Simulation summary

With binary-encounter-Bethe (BEB) theory on Hartree-Fock orbitals with an ωB97M-V threshold, we obtain for gaseous Mg(iPr)2 (name: diisopropylmagnesium) (remark: not checked against measurements) a total electron-impact ionization cross section at 50 eV of 19.5 Å², a total electron-impact ionization cross section at 70 eV of 20.2 Å², a total electron-impact ionization cross section at 100 eV of 19.3 Å², a total electron-impact ionization cross section at 200 eV of 14.9 Å², a total electron-impact ionization cross section at 500 eV of 8.56 Å² and a total electron-impact ionization cross section at 1000 eV of 5.14 Å².